First-principles data

Formula & Symmetry & Theory & Calculated bandgap energy [eV] \\
\hline
LuCr2Ge2 & I4/mmm & r2SCAN & 0.00 \\
BaBiF₆ & C2 & r2SCAN & 1.27 \\
barium manganese niobate (Ba₃MnNb₂O₉) & P3̄m1 & r2SCAN+U & 2.03 \\
LiTlHgSe₂ & I4̄m2 & HSE06 & 1.63 \\